Computed values

1. SiO2(101) (α-cristobalite, 4.9 single silanols/nm²), reaction O-AlMe2* + H2 → O-AlHMe* + CH4 (co-reactant's ligand exchange; following O-H* + AlMe3 → O-AlMe2* + CH4; the grafted Al is bonded to one O and one OH of the surface), 1.63 nm² cell: transition-state theory on HSE06-D3(BJ)//r2SCAN+rVV10 with a CCSD(T) cluster correction (remark: r2SCAN+rVV10 missed its lab check on barriers) decadic logarithm of the rate of passage over the barrier (s⁻¹ per empty site) starting from gas at 1 Torr and 100 °C -21.6, decadic logarithm of the rate of passage over the barrier (s⁻¹ per empty site) starting from gas at 1 Torr and 200 °C -16.0, decadic logarithm of the rate of passage over the barrier (s⁻¹ per empty site) starting from gas at 1 Torr and 300 °C -12.3, decadic logarithm of the rate of passage over the barrier (s⁻¹ per empty site) starting from gas at 1 Torr and 400 °C -9.8
2. hydrogen-terminated germanium (111) with one Ge-H bond per top-layer atom, etch step (*Ge)SiHCl2 + HCl(g) → *GeH + SiHCl3(g) (HCl breaking the last Si-Ge back bond), 1.25 nm² cell: transition-state theory on RPBE//r2SCAN+rVV10 (remark: r2SCAN+rVV10 missed its lab check on barriers) log base 10 of the number of barrier crossings per second per open site from the gas at 25 °C and 1 Torr -25.7, log base 10 of the number of barrier crossings per second per open site from the gas at 250 °C and 1 Torr -13.5, log base 10 of the number of barrier crossings per second per open site from the gas at 600 °C and 1 Torr -6.9
3. hydrogen-passivated Si(100)-2×1 surface with one H bonded to each dimer Si atom, reaction Si-H* + Ge2H6 → Si-GeH3* + GeH4 (ligand exchange on a hydrogen-ended surface; GeH3 = germyl), 1.18 nm² cell: transition-state theory on rev-vdW-DF2//r2SCAN+rVV10 (remark: not checked against measurements) decadic logarithm of the rate of passage over the barrier (s⁻¹ per empty site) starting from gas at 1 Torr and 100 °C -22.6, decadic logarithm of the rate of passage over the barrier (s⁻¹ per empty site) starting from gas at 1 Torr and 200 °C -17.4, decadic logarithm of the rate of passage over the barrier (s⁻¹ per empty site) starting from gas at 1 Torr and 300 °C -14.0, decadic logarithm of the rate of passage over the barrier (s⁻¹ per empty site) starting from gas at 1 Torr and 400 °C -11.6, log10 of the rate constant (s⁻¹) for reaction from the adsorbed state at 100 °C -15.6, log10 of the rate constant (s⁻¹) for reaction from the adsorbed state at 200 °C -9.6
4. β-Si3N4(0001) slab covered with 6.0 F/nm² and 6.0 NH/nm², etch step (*N)2SiF2 + CF4(g) → (*N)SiF3 + *N(CF3) (CF4 breaking the Si-N back bond; once the site has reacted with 1 HF; the site also has a dative bond to *NH2), 1.50 nm² cell: transition-state theory on r2SCAN+rVV10 (remark: this method missed its lab check on barriers) log base 10 of the number of barrier crossings per second per open site from the gas at 25 °C and 1 Torr -49.0, log base 10 of the number of barrier crossings per second per open site from the gas at 250 °C and 1 Torr -27.4, log base 10 of the number of barrier crossings per second per open site from the gas at 600 °C and 1 Torr -15.7, log10 of the rate constant in s⁻¹ for reaction from the adsorbed state at 25 °C -42.4, log10 of the rate constant in s⁻¹ for reaction from the adsorbed state at 250 °C -19.5, log10 of the rate constant in s⁻¹ for reaction from the adsorbed state at 600 °C -7.2
5. monoclinic HfO2(-111) hydroxylated to 2.3 terminal OH/nm² and 2.3 bridging OH/nm², reaction O-SiH(NMe2)2* + H2O → O-SiH(NMe2)(OH)* + HNMe2 (co-reactant's ligand exchange; following O-H* + SiH(NMe2)3 → O-SiH(NMe2)2* + HNMe2; the grafted Si is bonded to one O of the surface), 1.31 nm² cell: transition-state theory on HSE06-D3(BJ)//r2SCAN+rVV10 (remark: r2SCAN+rVV10 missed its lab check on barriers; a higher saddle may lie on the way; the barrier may be largely the molecule's release from another site) decadic logarithm of the rate of passage over the barrier (s⁻¹ per empty site) starting from gas at 1 Torr and 300 °C 3.4, decadic logarithm of the rate of passage over the barrier (s⁻¹ per empty site) starting from gas at 1 Torr and 400 °C 3.0, log10 of the rate constant (s⁻¹) for reaction from the adsorbed state at 100 °C -0.6, log10 of the rate constant (s⁻¹) for reaction from the adsorbed state at 200 °C 2.1, log10 of the rate constant (s⁻¹) for reaction from the adsorbed state at 300 °C 3.8, log10 of the rate constant (s⁻¹) for reaction from the adsorbed state at 400 °C 5.0
6. bare rutile GeO2(110), etch step CH3F(g) → CH3 (on 1 O) + F (on 1 Ge) (CH3F breaking its C-F bond), 1.07 nm² cell: transition-state theory on RPBE//r2SCAN+rVV10 (remark: not checked against measurements; sensitive to the slab's thickness) log base 10 of the number of barrier crossings per second per open site from the gas at 25 °C and 1 Torr -23.9, log base 10 of the number of barrier crossings per second per open site from the gas at 250 °C and 1 Torr -12.7, log base 10 of the number of barrier crossings per second per open site from the gas at 600 °C and 1 Torr -6.5
7. hydroxylated wurtzite ZnO(10-10) with 3.0 singly coordinated (terminal) OH, 3.0 bridging OH and 3.0 H2O per nm², reaction O-H* + WF6 → O-WF5* + HF (first ligand exchange), 1.34 nm² cell: transition-state theory on rev-vdW-DF2//r2SCAN+rVV10 (remark: r2SCAN+rVV10 missed its lab check on barriers; other bonds change too) decadic logarithm of the rate per available site in 1/s, from the gas phase over the barrier, at 1 Torr and 300 °C 3.9, decadic logarithm of the rate per available site in 1/s, from the gas phase over the barrier, at 1 Torr and 400 °C 3.5, log10 of the rate constant in s⁻¹ from the adsorbed state at 100 °C 0.2, log10 of the rate constant in s⁻¹ from the adsorbed state at 200 °C 3.0, log10 of the rate constant in s⁻¹ from the adsorbed state at 300 °C 4.7, log10 of the rate constant in s⁻¹ from the adsorbed state at 400 °C 6.0
8. 4H-SiC(000-1), with one H on each top C atom, etch step (*Si)3CH + H(g) → (*Si)2CH2 + *Si• (H• breaking the C-Si back bond, from the C side), 0.98 nm² cell: transition-state theory on HSE06-D3(BJ)//r2SCAN+rVV10 with a ωB97M-V cluster correction (remark: r2SCAN+rVV10 missed its lab check on barriers; a lower path may exist; on the hexagonally stacked one of this polytype's two terraces; semilocal DFT tends to lower or remove radicals' barriers) log base 10 of the number of barrier crossings per second per open site from the gas at 25 °C and 1 Torr -17.8, log base 10 of the number of barrier crossings per second per open site from the gas at 250 °C and 1 Torr -7.9, log base 10 of the number of barrier crossings per second per open site from the gas at 600 °C and 1 Torr -2.7
9. clean InAs(110), reaction H2S(g) → SH* + H* (dissociative adsorption; SH goes to the In atom and H to the As atom) at two bonded surface atoms (bare In and bare As), 1.57 nm² cell: transition-state theory on ωB97M-V//r2SCAN+rVV10 (remark: r2SCAN+rVV10 missed its lab check on barriers) decadic logarithm of the rate per available site in 1/s, from the gas phase over the barrier, at 1 Torr and 400 °C -1.0, decadic logarithm of the rate per available site in 1/s, from the gas phase over the barrier, at 1 Torr and 550 °C -0.3, decadic logarithm of the rate per available site in 1/s, from the gas phase over the barrier, at 1 Torr and 700 °C 0.2, log10 of the rate constant in s⁻¹ from the adsorbed state at 400 °C 4.4, log10 of the rate constant in s⁻¹ from the adsorbed state at 550 °C 6.0, log10 of the rate constant in s⁻¹ from the adsorbed state at 700 °C 7.0
10. fluorinated (0001)-oriented alpha-phase Al2O3, fluorine areal density 10.2×10¹⁴ cm⁻², ligand transfer F* + SiBr4 → Br* + SiFBr3, which hands Br to a top Al atom (originally bonded to 2 O and 2 F), 1.37 nm² cell: transition-state theory on RPBE//r2SCAN+rVV10 (remark: r2SCAN+rVV10 missed its lab check on barriers; the starting site has a lower form) log10 of the rate in s⁻¹ at which a free site reacts over the barrier with the gas at 1 Torr, 150 °C -16.7, log10 of the rate in s⁻¹ at which a free site reacts over the barrier with the gas at 1 Torr, 250 °C -13.5, log10 of the rate in s⁻¹ at which a free site reacts over the barrier with the gas at 1 Torr, 350 °C -11.3
11. bare zinc-blende ZnS(110), etch step SOCl2(g) → Cl (on 1 Zn) + SOCl (on 1 S) (SOCl2 breaking its S-Cl bond), 1.22 nm² cell: transition-state theory on ωB97M-V//r2SCAN+rVV10 (remark: not checked against measurements; the saddle may be that of another motion) log10 of the rate in s⁻¹ at which a free site reacts over the barrier with the gas at 1 Torr, 25 °C 4.3, log10 of the rate in s⁻¹ at which a free site reacts over the barrier with the gas at 1 Torr, 250 °C 2.9, log10 of the rate in s⁻¹ at which a free site reacts over the barrier with the gas at 1 Torr, 600 °C 2.3, log10 of the rate constant (s⁻¹) from the adsorbed state at 25 °C 4.9, log10 of the rate constant (s⁻¹) from the adsorbed state at 250 °C 8.3, log10 of the rate constant (s⁻¹) from the adsorbed state at 600 °C 10.2
12. (2×1)-reconstructed Si0.5Ge0.5(100) surface with each dimer atom capped by a single hydrogen atom, reaction Si-H* + SiCl4 → Si-SiCl3* + HCl (ligand exchange on a hydrogen-ended surface), 1.22 nm² cell: transition-state theory on ωB97M-V//r2SCAN+rVV10 with a CCSD(T) cluster correction (remark: not checked against measurements; one random arrangement of the alloy) decadic logarithm of the rate per available site in 1/s, from the gas phase over the barrier, at 1 Torr and 100 °C -22.5, decadic logarithm of the rate per available site in 1/s, from the gas phase over the barrier, at 1 Torr and 200 °C -17.3, decadic logarithm of the rate per available site in 1/s, from the gas phase over the barrier, at 1 Torr and 300 °C -13.8, decadic logarithm of the rate per available site in 1/s, from the gas phase over the barrier, at 1 Torr and 400 °C -11.4, log10 of the rate constant in s⁻¹ from the adsorbed state at 100 °C -16.0, log10 of the rate constant in s⁻¹ from the adsorbed state at 200 °C -9.9
13. clean GaAs(111)A-2×2, reaction Si2H6(g) → SiH3* + SiH3* (dissociative adsorption; SiH3 goes to the Ga atom and SiH3 to the As atom) at two bonded surface atoms (bare Ga and bare As), 1.66 nm² cell: transition-state theory on RPBE//r2SCAN+rVV10 (remark: r2SCAN+rVV10 missed its lab check on barriers) decadic logarithm of the rate per available site in 1/s, from the gas phase over the barrier, at 1 Torr and 400 °C -14.5, decadic logarithm of the rate per available site in 1/s, from the gas phase over the barrier, at 1 Torr and 550 °C -11.6, decadic logarithm of the rate per available site in 1/s, from the gas phase over the barrier, at 1 Torr and 700 °C -9.5
14. HfF4 in amorphous form, ligand transfer F* + SiBr4 → Br* + SiFBr3, which hands Br to a top Hf atom (originally bonded to 6 F), 1.39 nm² cell: transition-state theory on ωB97M-V//r2SCAN+rVV10 (remark: r2SCAN+rVV10 missed its lab check on barriers; one site of one small amorphous model) log10 of the rate in s⁻¹ at which a free site reacts over the barrier with the gas at 1 Torr, 150 °C -3.3, log10 of the rate in s⁻¹ at which a free site reacts over the barrier with the gas at 1 Torr, 250 °C -2.8, log10 of the rate in s⁻¹ at which a free site reacts over the barrier with the gas at 1 Torr, 350 °C -2.4, log10 of the rate constant (s⁻¹) from the adsorbed state at 150 °C 2.1, log10 of the rate constant (s⁻¹) from the adsorbed state at 250 °C 4.0, log10 of the rate constant (s⁻¹) from the adsorbed state at 350 °C 5.2
15. adsorbate-free Ge(001)-(2×1), reaction Ge2H6(g) → Ge2H5* + H* (dissociative adsorption; Ge2H5 goes to the Sn atom and H to the Ge atom) at neighbouring atoms of two dimers in one row (bare Ge and bare Sn), 2.56 nm² cell: transition-state theory on RPBE//r2SCAN+rVV10 (remark: r2SCAN+rVV10 missed its lab check on barriers) decadic logarithm of the rate per available site in 1/s, from the gas phase over the barrier, at 1 Torr and 300 °C -5.4, decadic logarithm of the rate per available site in 1/s, from the gas phase over the barrier, at 1 Torr and 400 °C -4.4, decadic logarithm of the rate per available site in 1/s, from the gas phase over the barrier, at 1 Torr and 500 °C -3.6
16. bare In0.5Ga0.5As(110), etch step *Ga + *AsH2 + HBr(g) → *Ga-Br + AsH3(g) (HBr turning AsH2 into AsH3, with its Br going to Ga; once the site has reacted with 2 HBr), 1.46 nm² cell: transition-state theory on RPBE//r2SCAN+rVV10 (remark: not checked against measurements; a lower path may exist; the alloy is an ordered stand-in) log base 10 of the number of barrier crossings per second per open site from the gas at 25 °C and 1 Torr -3.7, log base 10 of the number of barrier crossings per second per open site from the gas at 250 °C and 1 Torr -1.0, log base 10 of the number of barrier crossings per second per open site from the gas at 600 °C and 1 Torr 0.6, decadic logarithm of the rate coefficient in s⁻¹ for passage over the barrier from the path's initial configuration at 25 °C 3.0, decadic logarithm of the rate coefficient in s⁻¹ for passage over the barrier from the path's initial configuration at 250 °C 7.4